compound  symmetry  system  theory  remark  result  measured
zinc-blende GaAs  F-43m  Si on As's site next to Si on As's site, charge -1, spin 1/2, about C2v symmetry, nucleus: Ga with 1 Si at 2.38 Å and 3 As at 2.46 to 2.48 Å, 2.38 Å from the atom with the most spin, mean of 4 alike  DD-PBE0 on HSE06 geometries  probably depends on the cell's size  spin-up minus spin-down electron count in the atom's Voronoi cell 0.001 electrons  -
atomic Sn incorporated interstitially in silicon-rich a-SiN:H ([H] = 13 at.%)  -  charge state +1, averaged over the lowest-energy site in each cell  DFT (r2SCAN)  this method missed its lab check; the glass is a bond-switching model  nearest-neighbour distance from Sn 2.38 Å  -
isolated slab with 5 metal-atom layers built from bulk Fm-3m ZrO2 in the (111) orientation  -  after adsorption of 1 HF per 45 Å² on each of the two surfaces  r2SCAN+rVV10  not checked against measurements; the film left that phase as it relaxed, and what it became depends on the search  excess stress per surface in the direction of the 7.18 Å cell edge (positive values tensile) 2.25 N/m; excess stress per surface transverse to the 7.18 Å cell edge (positive values tensile) 2.71 N/m; per-face excess shear stress magnitude along the 7.18 Å cell vector 0.40 N/m  -
reaction (MeCp)* → cyclo[C(CH2)CHCHCHCH]* + H* on Si-terminated ZrSi2(021) (axes c < a < b)  -  -  harmonic transition-state theory on optB88-vdW//rev-vdW-DF2  the same calculation in rev-vdW-DF2 missed its lab check on barriers  log10 of the forward rate constant in s⁻¹ at 200 °C 1.9; log10 of the forward rate constant in s⁻¹ at 300 °C 3.6; log10 of the forward rate constant in s⁻¹ at 400 °C 4.9; 300 °C reverse rate constant per site at unit coverages, log10(k/s⁻¹) 0.0  -
fluorinated bixbyite In2O3(111), 3.4 bridge-bonded F per nm²  -  recoil ejection of F from the surface, fluorine at a depth of 0.32 Å from the slab's highest atom, attached through 3 F–In bonds, recoiling perpendicularly outward, 0 K, 1.78 nm² cell  HSE06 on r2SCAN geometries  not checked against measurements  energy required to fully detach neutral F without re-optimisation of any atomic positions 5.58 eV  -
Ni  Fm-3m, #225  (132) slab, off-cut from (111), not reconstructed  LDA on rescaled PBEsol geometries  not checked against measurements  workfunction 5.0 eV  Ni (Fm-3m): work function 5.04 eV
C  Fd-3m  Ru on C's site, charge -1, spin 1/2, about C3v symmetry, nucleus: C with 4 C at 1.50 to 1.56 Å and 1 Ru at 2.47 Å, 2.47 Å from the atom with the most spin, mean of 3 alike  DD-PBE0 on HSE06 geometries  -  isotropic HFCC for ¹³C -8.63 MHz; anisotropic ¹³C HFC A_aniso (A∥ = A_iso + 2A_aniso) -0.76 MHz; spin-up minus spin-down electron count in the atom's Voronoi cell 0.010 electrons  -
alpha-quartz SiO2  -  Mg_Si-Li_i, charge +1, spin 1, about C2 symmetry, nucleus: O with 2 Si at 1.59 to 1.64 Å, 2.52 Å from the atom with the most spin, mean of 2 alike  PBEsol on HSE06 geometries  the ground state is unsure  isotropic hyperfine interaction with the oxygen-17 nucleus -0.30 MHz; ¹⁷O dipolar hyperfine coupling T (A∥ = a_iso + 2T) -6.36 MHz; electric quadrupole interaction constant eQV_zz/h of O-17 -4.69 MHz; spin-up minus spin-down electron count in the atom's Voronoi cell 0.075 electrons  -
amorphous InZnO_x (In/Zn = 5/1)  -  mean spectrum of 8 random O atoms, defect-free quenched configuration #6, spectral broadening 1 eV, measured ZnO peak used as the energy calibration standard  r2SCAN with a full core hole  not checked against measurements; a learned potential made the glass  O K-edge XAS peak cross-section (1st of 2 peaks) 1.05 Mb; O K-edge absorption cross section at the 2nd of 2 peaks 0.71 Mb  -
luzonite Ga3AlAs4  P-43m  interstitial Co, an ordered alloy  hybrid DFT (HSE06)  this charge state isn't settled  r_min(Co–Al), charge state q = +1 2.55 Å  -
Si-P bond hydrolysis of SiF3-PH2 (cluster model of P-doped silicon) in water  -  +3 explicit H2O, pure H2O, associative  r2SCAN-D4/SMD//B3LYP-D4  this method missed its lab check; the change with temperature is unreliable  log10 of the pseudo-first-order Eyring rate constant per bond in s⁻¹ at 80 °C in pure water 7.5; log10 of the pseudo-first-order Eyring rate constant per bond in s⁻¹ at 160 °C in pure water 6.9  -
clean Si(100)-p(2×2) buckled-dimer surface after addition of 1.7 HCl per nm²  -  recoil ejection of H from the surface, hydrogen at a depth of 0.51 Å from the slab's highest atom, attached through 1 H–Si bond, recoiling perpendicularly outward, 0 K, 1.18 nm² cell  DFT (r2SCAN)  -  bond length d_H–Si to the substrate before the impulse 1.49 Å; net atomic charge from Bader analysis of the H atom about to be kicked -0.60 e  -
interstitial C atom close to the interface between SiO2 and Si(001) (model no. 2)  -  1.3 Å into Si from interface 1, 3 Si bonds at q = +1, 3 Si bonds at q = -2  hybrid DFT (HSE06)  one site in one model; the defect moves or rebonds away from this site  net magnetic moment (spin only) in charge state +1 1 μB; nearest-neighbor distance of the C atom, to Si, charge state +1 1.789 Å; q_IAO(C), charge state +1 -0.94 e; highest Hirshfeld atomic spin density, on C, q = +1 0.39 μB  -
beta-Ga2O3  C2/m, #12  Be_Ga center, charge +1, spin 1, on the Ga site with 4 O at a mean 1.84 Å, about C1 symmetry, nucleus: Ga with 4 O at 1.83 to 1.87 Å, 5.13 Å from the atom with the most spin  DD-PBE0 on HSE06 geometries  a lower, rearranged state exists  ⁶⁹Ga nuclear quadrupole coupling eQV_zz/h 20.5 MHz; spin-up minus spin-down electron count in the atom's Voronoi cell -0.003 electrons  -
Fe_n cluster (n = 4) adsorbed on a 1T-phase PtSe2 monolayer  -  most stable structure located, not reacted with the substrate  HSE06+D3(BJ)//r2SCAN+rVV10  the same calculation in r2SCAN+rVV10 missed its lab check; rests on an intact structure that is metastable against reacting with the surface; the flat form isn't level  E_b/n relative to isolated adatoms (positive = attractive) 0.49 eV; binding energy per atom relative to free atoms (positive = bound) 2.08 eV  -
Al4Sb3As  P-43m  Bi on Al's site, an ordered alloy  r2SCAN+rVV10 with HSE06 band edges  spin-orbit coupling matters here, and is left out  (+/0) defect level above the top of the valence band 0.62 eV; (+/0) defect level below the bottom of the conduction band 0.80 eV  -